Task: estimate the HSE06 hybrid DFT result for a substitutional P impurity at the O site (site 1 of 4) in CsB2TaO6 (Pmn2_1, orthorhombic) (substituted fraction x = 1/24).
Answer: length of lattice vector a 7.447 Å, b-axis length 4.385 Å, unit-cell edge length c 9.778 Å, average bond length at the dopant site (2 nearest neighbors) 2.530 Å and per-atom volume change ΔV/V_0 8.958 %

Q: What does r2SCAN meta-GGA give for a neutral Rh-site vacancy in RhZrAs (P31m, trigonal) (supercell size: 27 atoms, reference: pure elements)?
A: The E_form is 1.25 eV.